Q: What does HSE06 give for the point defect Tc(Ti) in tetragonal TiSrO3 (charge +2, spin 1/2, about C1 symmetry, nucleus: Tc with 6 O at 1.82 to 1.98 Å, part of the defect and with the most spin) (remark: not checked against measurements; some of the distortion may be the host's own)?
A: The eQV_zz/h for the technetium-99 nucleus is -10.4 MHz and the η is 0.37.

Q: What does DD-PBE0 on HSE06 geometries give for Tc on Zn's site in zincite (ZnO) (charge +3, spin 1, about C3v symmetry, nucleus: Tc with 5 O at 1.83 to 2.11 Å, part of the defect and with the most spin) (remark: not checked against measurements)?
A: The eQV_zz/h for the technetium-99 nucleus is 46.7 MHz.